1. Ag solute atom in the Σ7 (321)/[-111] symmetric tilt GB in face-centred cubic Rh, solute swapped for a Rh atom 1.4 Å from the plane of the boundary, one per 0.81 nm² of boundary area: r²SCAN (remark: this method missed its lab check) solute binding energy relative to a substitutional site in bulk Rh, negative if bound -0.30 eV
2. P at the coincidence interface of Rh(111) with TiN(001), one solute atom per 1.00 nm², matched at 16:11 surface cells, rotated by 4.3°, TiN strained by 2.4% and -0.8%: PBEsol (remark: not checked against measurements; an idealized interface, with no sites tried inside the TiN) segregation energy at the most stable site, relative to a substitutional site in bulk Rh (negative = favorable segregation) -1.15 eV